At the B3LYP-D4/C-PCM with 12 explicit outer waters level, [Ga(C4H3O6)(H2O)3] in water (octahedral, singlet, ligand bound by 1 alcohol O and 2 carboxyl O, protonated at alcohol O; ligand, in any protonation state: L-tartrate) shows a mean bond length from Ga to the ligand's alcohol O of 1.912 Å, an average distance from gallium to the coordinated carboxyl oxygen of 2.035 angstrom, an average Ga–OH₂ bond length of 2.000 angstrom, a total number of HBs donated to the outer solvating waters of 5 and a number of solute–outer water hydrogen bonds with the solute as acceptor of 5.